Calculations on TaW (No. 8) with r2SCAN meta-GGA yield a plasma frequency of 6.6 eV, an rms electron speed at E_F of 0.65 ×10⁶ m/s, a spin-summed density of states at the Fermi energy of 0.66 per eV per atom, a λ_e-ph of 0.35, a transport electron-phonon coupling constant of 0.33 and a λ_tr-weighted median phonon energy of 18 meV.